DFT results

We ran DFT-PBE on In4SbN3 (P-43m) (remark: doubtful) and found that its D(E) averaged from about 0.4 eV below to about 0.4 eV above EF is 0.253 states/eV per atom. We ran DFT-PBEsol on Nowotny–Juza lithium zinc nitride (remark: doubtful) and found that its average high-frequency dielectric constant is 7.860, its average κL at room temperature is 14.99 W/mK, its mean κ_lat of the monoisotopic crystal at room temperature is 17.74 W/mK and its long-wavelength refractive index n∞ averaged over polarisation directions is 2.804.